r²SCAN predicts that a sheet of Ga2TeSe (remark: doubtful) has a VBM depth below vacuum of 5.87 eV. HSE06@PBE gives a sheet of BiSbTe3 (+3% biaxial strain in its plane) (remark: doubtful) a VBM depth below vacuum of 5.45 eV. HSE06@PBE predicts that a sheet of Al2SeS (on the lattice of Ga2SeS) (remark: doubtful) has a VBM depth below vacuum of 6.55 eV. LAK predicts that a sheet of Cd2SSe (remark: doubtful) has a VBM depth below vacuum of 4.98 eV. RPBE predicts that a 2D slab of ZrNBr (zirconium nitride bromide) (biaxially strained in plane by -2%) has a VBM depth below vacuum of 6.20 eV. GGA-PBEsol gives a sheet of MgGeBr5Cl a VBM depth below vacuum of 7.13 eV. optB88-vdW gives a sheet of HfSnS4 a VBM depth below vacuum of 6.66 eV. HSE06@PBE predicts that a 2D slab of W2SSe3 (remark: doubtful) has a VBM depth below vacuum of 5.22 eV. GGA-PBE gives a 2D slab of HfSn3S4Se4 (remark: doubtful) a VBM depth below vacuum of 6.04 eV. GGA-PBEsol predicts that a sheet of GaS has a VBM depth below vacuum of 6.25 eV. HSE gives a 2D slab of Pb2SSe (remark: doubtful) a VBM depth below vacuum of 4.63 eV. HSE06@PBE gives a 2D slab of W3MoS7Te (biaxially strained in plane by +1.2%) (remark: doubtful) a VBM depth below vacuum of 5.42 eV. MS2 predicts that a 2D slab of ScAsSe2Te (remark: doubtful) has a VBM depth below vacuum of 4.55 eV. r²SCAN predicts that a 2D slab of WMoS4 (biaxially strained in plane by +2%) has a VBM depth below vacuum of 5.88 eV. RPBE predicts that a 2D slab of InTe (indium(II) telluride) has a VBM depth below vacuum of 5.33 eV. GGA-PBE gives a sheet of PtPdSe2S2 (+1.5% uniaxial strain along a shortest lattice vector, other dimensions held) (remark: doubtful) a VBM depth below vacuum of 5.71 eV. LAK gives a 2D slab of SbAsN2 a VBM depth below vacuum of 5.10 eV. r²SCAN predicts that a sheet of HfZrS4 (+3.6% uniaxial strain along a shortest lattice vector) has a VBM depth below vacuum of 6.76 eV. GGA-PBEsol predicts that a 2D slab of MoO2 (molybdenum(IV) oxide) has a VBM depth below vacuum of 6.63 eV. HSE06@PBE predicts that a 2D slab of GeSb2Te4 (GST-124) (remark: doubtful) has a VBM depth below vacuum of 4.61 eV. WC gives a 2D slab of MgIn2Se4 (magnesium indium selenide) a VBM depth below vacuum of 5.26 eV. GGA-PBE predicts that a 2D slab of InSbTe3 (biaxially strained in plane by -2%) (remark: doubtful) has a VBM depth below vacuum of 4.60 eV. optB88-vdW gives a 2D slab of PbSe (lead monoselenide) (biaxially strained in plane by +1.2%) a VBM depth below vacuum of 4.81 eV. HSE06@PBE predicts that a 2D slab of W3S4Se2 (remark: doubtful) has a VBM depth below vacuum of 5.45 eV. GGA-PBE gives a 2D slab of SnPtS2Se2 (biaxially strained in plane by +0.8%) a VBM depth below vacuum of 5.58 eV. r²SCAN predicts that a sheet of PtS2 has a VBM depth below vacuum of 6.67 eV. HSEsol predicts that a sheet of Ti3SnS8 (on the lattice of Zr3SnS8) has a VBM depth below vacuum of 7.15 eV. GGA-PBEsol gives a 2D slab of CrAlBr6 (at the lattice parameters of CrFeBr6) a VBM depth below vacuum of 6.40 eV. GGA-PBE predicts that a 2D slab of As4SSe5 has a VBM depth below vacuum of 5.31 eV. GGA-PBEsol predicts that a 2D slab of CdI2 (cadmium diiodide) has a VBM depth below vacuum of 6.25 eV. HSE predicts that a sheet of BiSb3S3Te3 (+3% biaxial strain in its plane) (remark: doubtful) has a VBM depth below vacuum of 5.47 eV. GGA-PBE predicts that a 2D slab of Pt4SeS7 (remark: doubtful) has a VBM depth below vacuum of 6.32 eV.